Simulation summary

According to HSE06, a P interstitial defect in monoclinic BiSbTe3 [P2/m] (an ordered alloy) has a distance from the P atom to its nearest neighbour, Te (charge +3) of 2.51 Å and a distance from the P atom to its nearest neighbour, Te (charge -1) of 2.46 Å.